- Cd5S2SeTe2 in Cm, (010) surface, 6.5 Å film: HSE calculated Eg 2.3 eV